When orthorhombic MgGaF$_5$ (magnesium gallium fluoride) in No. 20 is calculated with r²SCAN, the shear elastic modulus is 48.3 GPa, the elastic modulus is 123 GPa, the Poisson's ratio ν is 0.27, the calculated density is 4.09 g/cm³, the inverse volume compressibility is 88.3 GPa and the universal elastic anisotropy (A$_U$) is 0.37.
We ran r2SCAN+rVV10 on Ti2SbTe2 in R-3m and found that its shear elastic modulus is 24.2 GPa, its elastic modulus is 60.7 GPa, its Poisson's ratio ν is 0.25, its calculated density is 6.22 g/cm³, its inverse volume compressibility is 39.3 GPa and its universal elastic anisotropy (A$_U$) is 1.1.
When hexagonal CaRh$_6$Si$_3$As in No. 187 is calculated with r²SCAN, the shear elastic modulus is 87.1 GPa, the elastic modulus is 228 GPa, the Poisson's ratio ν is 0.31, the calculated density is 8.39 g/cm³, the inverse volume compressibility is 200 GPa and the universal elastic anisotropy (A$_U$) is 0.16.
We ran r²SCAN on tetragonal Zr$_4$VNi$_4$P$_4$ (zirconium vanadium nickel phosphide) in No. 87 and found that its shear elastic modulus is 101 GPa, its elastic modulus is 258 GPa, its Poisson's ratio ν is 0.27, its calculated density is 6.98 g/cm³, its inverse volume compressibility is 187 GPa and its universal elastic anisotropy (A$_U$) is 0.12.
When cubic Cu-Ag-Au-Zn compound CuAgAuZn in No. 216 is calculated with r²SCAN, the shear elastic modulus is 24.8 GPa, the elastic modulus is 70.0 GPa, the Poisson's ratio ν is 0.41, the calculated density is 12.1 g/cm³, the inverse volume compressibility is 134 GPa and the universal elastic anisotropy (A$_U$) is 24.
We ran r²SCAN on cubic YF$_3$ (yttrium(III) fluoride) in No. 221 and found that its shear elastic modulus is 30.0 GPa, its elastic modulus is 79.8 GPa, its Poisson's ratio ν is 0.33, its calculated density is 2.94 g/cm³, its inverse volume compressibility is 77.6 GPa and its universal elastic anisotropy (A$_U$) is 9.8. In the lab, YF3 (Pnma) shows a density of 5.07 g/cm³.
When tetragonal Na$_2$HgO$_2$ (sodium mercury oxide) in No. 139 is calculated with r²SCAN, the shear elastic modulus is 24.7 GPa, the elastic modulus is 63.9 GPa, the Poisson's ratio ν is 0.29, the calculated density is 6.06 g/cm³, the inverse volume compressibility is 47.4 GPa and the universal elastic anisotropy (A$_U$) is 2.4.
When Na3Ca3InP4 in P63mc is calculated with r²SCAN, the shear elastic modulus is 17.7 GPa, the elastic modulus is 46.4 GPa, the Poisson's ratio ν is 0.31, the calculated density is 2.64 g/cm³, the inverse volume compressibility is 40.9 GPa and the universal elastic anisotropy (A$_U$) is 0.65. In the lab, Na3Ca3InP4 (phase not stated) shows a density of 2.62 g/cm³ (200 K, hexagonal, X-ray density).
When tetragonal Ti$_4$GaSb (titanium gallium antimonide) in No. 124 is calculated with r²SCAN, the shear elastic modulus is 68.4 GPa, the elastic modulus is 170 GPa, the Poisson's ratio ν is 0.24, the calculated density is 5.91 g/cm³, the inverse volume compressibility is 110 GPa and the universal elastic anisotropy (A$_U$) is 0.30.
When tetragonal Mg$_{30}$MnTiO$_{32}$ (magnesium manganese titanium oxide) in No. 123 is calculated with r2SCAN+U, the shear elastic modulus is 119 GPa, the elastic modulus is 289 GPa, the Poisson's ratio ν is 0.21, the calculated density is 3.70 g/cm³, the inverse volume compressibility is 166 GPa and the universal elastic anisotropy (A$_U$) is 0.36.
We ran r2SCAN+rVV10 on Ba2SrIn2Sb4 in C2/m and found that its shear elastic modulus is 16.6 GPa, its elastic modulus is 42.9 GPa, its Poisson's ratio ν is 0.29, its calculated density is 5.67 g/cm³, its inverse volume compressibility is 33.9 GPa and its universal elastic anisotropy (A$_U$) is 0.49.
We ran r2SCAN+rVV10 on rhombohedral Sb$_8$Se$_3$ in No. 166 and found that its shear elastic modulus is 24.2 GPa, its elastic modulus is 59.9 GPa, its Poisson's ratio ν is 0.24, its calculated density is 6.25 g/cm³, its inverse volume compressibility is 33.1 GPa and its universal elastic anisotropy (A$_U$) is 2.8.
When monoclinic Au-In-Sn compound AuIn$_8$Sn$_2$ in No. 12 is calculated with r²SCAN, the shear elastic modulus is 9.2 GPa, the elastic modulus is 25.9 GPa, the Poisson's ratio ν is 0.40, the calculated density is 7.71 g/cm³, the inverse volume compressibility is 42.6 GPa and the universal elastic anisotropy (A$_U$) is 0.48.
We ran r²SCAN on Ti4FeCo5 in P4/mmm and found that its shear elastic modulus is 96.5 GPa, its elastic modulus is 243 GPa, its Poisson's ratio ν is 0.26, its calculated density is 6.94 g/cm³, its inverse volume compressibility is 167 GPa and its universal elastic anisotropy (A$_U$) is 0.03.
When cubic La$_6$Al$_2$CO in No. 225 is calculated with r²SCAN, the shear elastic modulus is 41.9 GPa, the elastic modulus is 103 GPa, the Poisson's ratio ν is 0.23, the calculated density is 5.63 g/cm³, the inverse volume compressibility is 64.7 GPa and the universal elastic anisotropy (A$_U$) is 0.06.
We ran r2SCAN+rVV10 on Cs2LiEuBr6 in Fm-3m and found that its shear elastic modulus is 10.9 GPa, its elastic modulus is 27.9 GPa, its Poisson's ratio ν is 0.28, its calculated density is 4.46 g/cm³, its inverse volume compressibility is 21.6 GPa and its universal elastic anisotropy (A$_U$) is 0.01.
We ran r²SCAN on hexagonal Hf-Ni-Pt-Zn compound Hf$_3$NiPt$_2$Zn$_3$ in No. 189 and found that its shear elastic modulus is 47.9 GPa, its elastic modulus is 131 GPa, its Poisson's ratio ν is 0.37, its calculated density is 13.3 g/cm³, its inverse volume compressibility is 162 GPa and its universal elastic anisotropy (A$_U$) is 1.7.
We ran r2SCAN+rVV10 on Sr6Sn2NF in Fm-3m and found that its shear elastic modulus is 35.2 GPa, its elastic modulus is 82.8 GPa, its Poisson's ratio ν is 0.18, its calculated density is 4.72 g/cm³, its inverse volume compressibility is 42.7 GPa and its universal elastic anisotropy (A$_U$) is 0.01.
When BiSbS3 in Pnma is calculated with r2SCAN+rVV10, the shear elastic modulus is 9.1 GPa, the elastic modulus is 24.7 GPa, the Poisson's ratio ν is 0.36, the calculated density is 5.33 g/cm³, the inverse volume compressibility is 27.6 GPa and the universal elastic anisotropy (A$_U$) is 6.9.
When FeNiP4 in P2/m is calculated with r²SCAN, the shear elastic modulus is 123 GPa, the elastic modulus is 295 GPa, the Poisson's ratio ν is 0.20, the calculated density is 4.98 g/cm³, the inverse volume compressibility is 155 GPa and the universal elastic anisotropy (A$_U$) is 1.2.
When C20H16N2O2 in P-1 is calculated with r2SCAN+rVV10, the shear elastic modulus is 7.2 GPa, the elastic modulus is 18.6 GPa, the Poisson's ratio ν is 0.30, the calculated density is 1.42 g/cm³, the inverse volume compressibility is 13.0 GPa and the universal elastic anisotropy (A$_U$) is 11.
We ran r2SCAN+rVV10 on TlIn5S6 in P21/m and found that its shear elastic modulus is 20.3 GPa, its elastic modulus is 52.3 GPa, its Poisson's ratio ν is 0.29, its calculated density is 5.36 g/cm³, its inverse volume compressibility is 40.1 GPa and its universal elastic anisotropy (A$_U$) is 0.64.
We ran r²SCAN on orthorhombic BaRh$_5$P$_2$ (barium rhodium phosphide) in No. 71 and found that its shear elastic modulus is 62.5 GPa, its elastic modulus is 164 GPa, its Poisson's ratio ν is 0.31, its calculated density is 9.04 g/cm³, its inverse volume compressibility is 144 GPa and its universal elastic anisotropy (A$_U$) is 0.75.
We ran r²SCAN on tetragonal La$_2$ScZrO (lanthanum scandium zirconium oxide) in No. 123 and found that its shear elastic modulus is 45.7 GPa, its elastic modulus is 111 GPa, its Poisson's ratio ν is 0.22, its calculated density is 5.99 g/cm³, its inverse volume compressibility is 63.2 GPa and its universal elastic anisotropy (A$_U$) is 0.24.
We ran r²SCAN on tetragonal HfZr$_2$InB (hafnium zirconium indium boride) in No. 123 and found that its shear elastic modulus is 88.0 GPa, its elastic modulus is 213 GPa, its Poisson's ratio ν is 0.21, its calculated density is 8.12 g/cm³, its inverse volume compressibility is 123 GPa and its universal elastic anisotropy (A$_U$) is 0.23.
When monoclinic La$_3$Pt$_4$As$_2$ (lanthanum platinum arsenide) in No. 12 is calculated with r²SCAN, the shear elastic modulus is 36.7 GPa, the elastic modulus is 99.5 GPa, the Poisson's ratio ν is 0.35, the calculated density is 10.9 g/cm³, the inverse volume compressibility is 109 GPa and the universal elastic anisotropy (A$_U$) is 0.53.
We ran r²SCAN on cubic NiIrP (nickel iridium phosphide) in No. 216 and found that its shear elastic modulus is 68.6 GPa, its elastic modulus is 189 GPa, its Poisson's ratio ν is 0.37, its calculated density is 12 g/cm³, its inverse volume compressibility is 251 GPa and its universal elastic anisotropy (A$_U$) is 0.00.
When rhombohedral Pd-Ag compound Pd$_4$Ag in No. 166 is calculated with r²SCAN, the shear elastic modulus is 50.8 GPa, the elastic modulus is 138 GPa, the Poisson's ratio ν is 0.36, the calculated density is 11.5 g/cm³, the inverse volume compressibility is 165 GPa and the universal elastic anisotropy (A$_U$) is 0.91.
We ran r²SCAN on MgAg8Ga2 in C2/m and found that its shear elastic modulus is 25.5 GPa, its elastic modulus is 70.1 GPa, its Poisson's ratio ν is 0.38, its calculated density is 9.08 g/cm³, its inverse volume compressibility is 93.7 GPa and its universal elastic anisotropy (A$_U$) is 2.9.
We ran r2SCAN+rVV10 on orthorhombic MnSbS$_2$Cl in No. 62 and found that its shear elastic modulus is 26.0 GPa, its elastic modulus is 64.9 GPa, its Poisson's ratio ν is 0.25, its calculated density is 4.22 g/cm³, its inverse volume compressibility is 41.7 GPa and its universal elastic anisotropy (A$_U$) is 0.31.
We ran r2SCAN+rVV10 on monoclinic SrCa$_5$P$_4$ (strontium calcium phosphide) in No. 12 and found that its shear elastic modulus is 20.2 GPa, its elastic modulus is 51.6 GPa, its Poisson's ratio ν is 0.28, its calculated density is 2.52 g/cm³, its inverse volume compressibility is 30.0 GPa and its universal elastic anisotropy (A$_U$) is 5.2.
We ran r²SCAN on tetragonal KTl(HF$_2$)$_2$ in No. 97 and found that its shear elastic modulus is 10.3 GPa, its elastic modulus is 27.8 GPa, its Poisson's ratio ν is 0.35, its calculated density is 4.62 g/cm³, its inverse volume compressibility is 31.9 GPa and its universal elastic anisotropy (A$_U$) is 0.90.